low-cristobalite SiO2(101) (single-silanol coverage: 4.9 nm⁻²), band of the Ru-C stretch of CH bonded to two C and Ru (mixed with the skeletal bend at C bonded to three C and Ru; skeletal bend at Ru bonded to five C and two O; one mode per cell) at the reacting site after the step O-H* + Ru(EtCp)(dmpd) → O-Ru(dmpd)* + EtCpH (dmpd = 2,4-dimethylpentadienyl), 1.6 nm² cell by r2SCAN+rVV10 (remark: the product may have lower forms) → bond length averaged over the stretching bonds 2.137 Å, axial component of the bond's Cartesian interatomic force constant 8.6 eV/Å², participation of the named motion in the band 31 %